DFT results

formula  symmetry  theory  remark  top zone-centre optical mode [cm⁻¹]
Cu3 K1 S2  C2/m  r2SCAN  without LO-TO splitting  328
Al1 Cs2 F6 Li1  Fm$\bar{3}$m  r2SCAN  without LO-TO splitting  519